{"formula": "Cd2Mn3O8", "sg": "C2/m, monoclinic", "xc": "r2SCAN meta-GGA", "total magnetic moment per atom [μB/atom]": 0.7}
{"formula": "Fe7Pt", "sg": "Cmmm, orthorhombic", "case": "in the Fe7Co lattice", "xc": "DFT (PBE)", "total magnetic moment per atom [μB/atom]": 2.0}
{"formula": "FeSb", "sg": "P63/mmc", "case": "spins ferromagnetic", "xc": "BLYP", "total magnetic moment per atom [μB/atom]": 1.0}
{"formula": "beta-Fe2PO5", "case": "at 2.5 gigapascals", "xc": "DFT (PBEsol)", "total magnetic moment per atom [μB/atom]": 0.0}
{"formula": "VCu6Sn6", "sg": "Cmmm, orthorhombic", "xc": "DFT (PBE)", "total magnetic moment per atom [μB/atom]": 0.0}
{"formula": "CuMnO2", "sg": "P-1, triclinic", "xc": "HSE06 hybrid DFT", "total magnetic moment per atom [μB/atom]": 0.0}
{"formula": "VNbAs2Cl2", "sg": "P2/m, monoclinic", "case": "biaxial ε∥ = +3%, (010) plane", "xc": "WC", "total magnetic moment per atom [μB/atom]": 0.0}
{"formula": "HfNbTi2O8", "sg": "Cmm2", "xc": "SCAN", "total magnetic moment per atom [μB/atom]": 0.1}
{"formula": "EuGa3Al", "sg": "I4mm", "case": "+2.4% uniaxial strain along [001], other dimensions held", "xc": "DFT (PBE)", "total magnetic moment per atom [μB/atom]": 1.4}
{"formula": "KMnV2O7", "sg": "P2/c, monoclinic", "xc": "PBE+U", "total magnetic moment per atom [μB/atom]": 0.4}
{"formula": "FeCo3", "sg": "P4/mmm, tetragonal", "xc": "revPBE", "total magnetic moment per atom [μB/atom]": 1.8}
{"formula": "SnTaVS6", "case": "nanosheet", "xc": "r2SCAN meta-GGA", "total magnetic moment per atom [μB/atom]": 0.2}
{"formula": "β-MnB", "case": "biaxial ε∥ = +1.5%, (001) plane", "observed": "unstrained MnB (Pnma): saturation moment per atom = 0.96 μB (0 K)", "xc": "DFT (PBEsol)", "total magnetic moment per atom [μB/atom]": 0.9}
{"formula": "CrAsCl", "sg": "P3m1, trigonal", "xc": "r²SCAN+rVV10", "remark": "not the ground state", "total magnetic moment per atom [μB/atom]": 1.2}
{"formula": "IrNiCu", "sg": "Fmm2, orthorhombic", "xc": "DFT-LDA", "remark": "doubtful", "total magnetic moment per atom [μB/atom]": 0.2}
{"formula": "NiTiF6", "sg": "Fm-3m, cubic", "xc": "B3LYP", "total magnetic moment per atom [μB/atom]": 0.2}